Computed values

crystal, symmetry, case, method, remark, result
Cd5S2Se3, Imm2, "(100) surface, 4.2 Å film", LDA, -, computed smallest direct gap 2.066 eV
LiYbPb, P-6m2, -, MACE-MPA-0 (machine-learned potential), -, formation energy -0.5 eV per atom
ThNiSi, I41md, "(110) surface, 10.0 Å film", r2SCAN+rVV10, -, computed band gap 0.0 eV
scheelite-type lutetium orthovanadate(1 0 1) surface, "I4_1/a, #88", film thickness 4.5 Å, HISS, -, ionization potential 8.8 eV
BaNb5O8, P4/m, "neutral Ar interstitial, 28-atom cell", r2SCAN, -, density of states within about 0.4 eV of the Fermi level 0.168 states/eV per atom
Cl3FK2V, "Immm, #71", "S substitutional on Cl (S_Cl) (next to 1 V), on 1 of 15 sublattice sites", PBEsol, not the ground state, net spin moment of the cell 14 μB; largest spin moment on one atom 2.204 μB
Ir3Mg, "I4/mmm, #139", "neutral H at an interstitial site (H_i), calculated in a cell of 32 atoms", r2SCAN, -, density of states within about 0.4 eV of the Fermi level 0.598 states/eV per atom
Al2BAs3, Imm2, "(010) surface, 11.4 Å film", MS-B86bl, doubtful: it includes the strain energy of another functional's geometry, surface energy 1.0 J/m²
Ba3EuO10Ti4, "I4/mmm, #139", -, HSEsol, -, density of states within about 0.4 eV of the Fermi level 0.200 states/eV per atom; spin polarisation near the Fermi level 34.40 %; largest spin moment on one atom 6.901 μB
B4NbTa2, "P1, #1", -, PET-MAD-S 1.6 (machine-learned potential), -, energy of mixing from Ta3B4 and Nb3B4 in the Immm structure -2.017 meV/atom
As4Ga5N, "Imm2, #44", "neutral missing As atom (VAs) (site 2 of 2), relative to the pure elements, supercell of 30 atoms", PBEsol, -, formation energy 2.5 eV
matlockite-type BaFI, P4/nmm, "(100) surface, 4.6 Å film", HSE06, -, computed band gap 5.1 eV
Cd3STe2, P3m1, "(11-20) surface, 8.9 Å film", HISS, -, computed band gap 2.5 eV
SiGe, R3, "Al substituting for Ge (next to 2 Ge and 2 Si), 1 in 16", GFN1-xTB (tight binding), -, computed gap between filled and empty levels 0.000 eV
Al3Cu3Pt, "R3m, #160", "Zn substitutional on Al (ZnAl) (next to 9 Al and 3 Pt), on 1 of 12 sublattice sites", r2SCAN, -, substitution energy 0.4 eV
Sc2Se, "P6_3/mmc, #194", -, HSE12s, -, computed band gap 0.0 eV
Mg4Co, I4/m, "Li substituting for Mg, 1 in 20", AM05, doubtful: it includes the strain energy of another functional's geometry, substitution energy 0.3 eV
"silver(II,III) oxide(0 1 0) surface", "P2_1/c, #14", film thickness 4.6 Å, PBEsol, -, density of states within about 0.2 eV of the Fermi level 0.862 states/eV per atom
4Hb-tantalum disulfide, -, "Sn substitutional on Ta (SnTa) (site 2 of 2), on 1 of 12 sublattice sites", LDA, -, density of states within about 0.4 eV of the Fermi level 0.512 states/eV per atom
Au3S4Ta, "P-43m, #215", -, PET-OMat-S (machine-learned potential), -, bulk modulus 36 GPa
AgIn2Ni2, -, "slab cut parallel to the (11-20) plane, ~9 Å thick, outermost Ag replaced by Pd", r2SCAN, doubtful, density of states within about 0.2 eV of the Fermi level 0.507 states/eV per atom
CdCu2GeS3Se(0 1 0) surface, "Cm, #8", film thickness 3.9 Å, r2SCAN+rVV10, -, surface energy 0.7 J/m²
GeNiP3(0 1 0) surface, "Cc, #9", film thickness 21.1 Å, r2SCAN, -, work function 4.6 eV
BiTe2, C2/m, -, r2SCAN+D3(BJ), -, computed smallest direct gap 0.539 eV